Simulation summary

Q: What does HSE06 give for CsTe4 (P21/c)?
A: The calculated band-gap energy is 1.07 eV.

Task: estimate the r2SCAN+rVV10 result for Ca2HgCdS4 (I-42m).
Answer: shear modulus of elasticity 7 GPa and modulus of elasticity in tension 21 GPa